First-principles data

L10 FeNi [P4/mmm], neutral B_i, in the iron-rich limit, using a cell of 32 atoms / DFT-PBEsol / ΔEf 0.54 eV
CdNiSe2 [R3m], (11-20) surface, 8.2 Å film / DFT-PBE / surface energy 0.23 J/m²
Li4NH (001) surface [I41/a], 4.9 Å thick / DFT-r2SCAN / E_vac − E_VBM 2.59 eV
MoWC (11-20) surface [R3m], 7.5 Å thick / PW91 / DOS near EF (about ±0.2 eV) 0.735 states/eV per atom